Simulation summary

According to r2SCAN, the ZnCu2Zr3 (311) surface (#227) has a surface energy per unit area of 1.84 J m-2.
According to r2SCAN+rVV10, the Bi16Al31NbSb16 (11-1) surface (#5) has a surface energy per unit area of 0.66 J m-2.
According to r2SCAN, the (101) surface of Ag2BeGeS4 (I-4) has a surface energy per unit area of 0.46 J m-2.
According to r2SCAN, the BiK3O3 (310) surface (#217) has a surface energy per unit area of 0.26 J m-2.